DFT results

r²SCAN on r²SCAN+rVV10 geometries run on clean RuAl(110), Ti atom (bonded to 4 Br, and to Ru of the surface) of intact adsorbed TiBr4, at a coverage of 1.00/nm² (remark: partly dissociated, with a bond stretched by over 18%; at best metastable, as a reacted form is lower) finished: ground-state partial charge on Ti from Bader analysis = 1.53 e, Ti Bader charge (core-hole state, incl. hole charge) = 1.19 e, number of electrons gained by the adsorbate on core-hole formation from Bader analysis, which overestimates the charge transfer = 1.20
r²SCAN on r²SCAN+rVV10 geometries run on Mo(110)-(2×1) with 0.5 ML of O in threefold hollow sites, O atom (bonded to S) of intact adsorbed MeSO3H, at a coverage of 0.89/nm² (remark: at best metastable, as a reacted form is lower) finished: ground-state partial charge on O from Bader analysis = -1.29 e, O Bader charge (core-hole state, incl. hole charge) = -0.74 e, number of electrons gained by the adsorbate on core-hole formation from Bader analysis, which overestimates the charge transfer = 0.29
r²SCAN-D4/SMD//B3LYP-D4 with no outer waters run on aqueous-phase ligand exchange equilibrium [Ga(H2O)6]³⁺ + C2H3N3 ⇄ [Ga(C2H3N3)(H2O)5]³⁺ + H2O, ligand, in any protonation state: 1,2,4-triazole (remark: the same calculation in ωB97M-V/SMD missed its lab check; the method's mean absolute error on like measurements is 8.8 log units) finished: base-10 logarithm of the binding constant K at 25 °C = 1.7
DFT-r2SCAN run on TiSi (space group Pnma), free-standing 0.45 nm diameter [010] nanowire, 4 atoms per repeat, as Ti2Si2 finished: fraction of bulk bonds broken in the ideal cut (bond cutoff 3.08 Å) = 50 %, proportion of under-coordinated atoms in the unrelaxed, as-cut geometry = 100 %